Simulation summary

tetragonal C1 Fe7 In1 N1 (P4/nmm, No. 129); PBEsol; DOS within ~0.4 eV of EF 1.134 states/eV per atom; spin polarization near the Fermi level -27.54 %; maximum atom-resolved spin moment 3.080 μB; relative energy E_rel (reference: F-43m ordering) 1.719 meV/atom